Simulation summary

Crystal; Space group; System; Functional; Valence band maximum below the vacuum level [eV]
rutile HfO2 (001) surface; -; 4.8 Å film; HSE06; 5.7
orthorhombic BeS2TeZn2 (010) surface; Imm2; 3.9 Å film; r2SCAN; 4.9